When Mn4N3 [I4/mmm] is calculated with PBEsol+DMFT at 600 K, paramagnetic, the largest unscreened (instantaneous) local moment along one axis within DMFT is 4.17 μB, the maximum persistent local moment μ_loc (one Cartesian component, paramagnetic DMFT) is 4.04 μB and the paramagnetic DMFT band gap is 0.0 eV.